amorphous HfO$_{2}$ with 6.7 OH groups/nm², surface Hf atom (bonded to 6 O, and to O of the adsorbate; 3.0 Å below the adsorbate-free surface's top heavy atom) beside intact adsorbed SO2, at a coverage of 0.84/nm² / HSE06 ΔSCF on r2SCAN+rVV10 geometries (remark: its lab check passed, but had no case like this; one small patch, and a learned potential made the glass; its calibration, in a metal, may not carry over; less sure for a transition metal in a compound) / Hf 4f7/2 core-level binding energy (CLBE, from the surface's pre-adsorption vacuum level, aligned to one measured peak): 20.93 eV